Calculated properties

Al₂O₃(0001) (α phase, bare surface), reaction Al* + TiF4(g) → [1 Ti in Al's place, with 1 F adsorbed]* + AlF3(g) at a top Al atom (originally bonded to 3 O), cell area 1.37 nm²
functional: RPBE//r²SCAN+rVV10
remark: not checked against measurements
ΔE of the conversion reaction: -0.52 eV

bare monoclinic HfO2(-111), reaction Hf* + 2 Zn(CH3)2(g) → [2 Zn in Hf's place]* + Hf(CH3)4(g) at a top Hf atom (originally bonded to 6 O), 1.31 nm² cell
functional: ωB97M-V//r²SCAN+rVV10
remark: not checked against measurements
ΔE of the conversion reaction: 5.00 eV

bare wz-ZnO(10-10), reaction Zn* + NbF5(g) → [1 Nb in Zn's place, with 3 F adsorbed]* + ZnF2(g) at a top Zn atom (originally bonded to 3 O), cell area 1.34 nm²
functional: HSE06-D3(BJ)//r²SCAN+rVV10
remark: not checked against measurements
ΔE of the conversion reaction: -0.46 eV

bare hexagonal La2O3(0001), reaction La* + AlCl3(g) → [1 Al in La's place]* + LaCl3(g) at a top La atom (originally bonded to 6 O), 1.20 nm² cell
functional: HSE06-D3(BJ)//r²SCAN+rVV10
remark: not checked against measurements
ΔE of the conversion reaction: 1.14 eV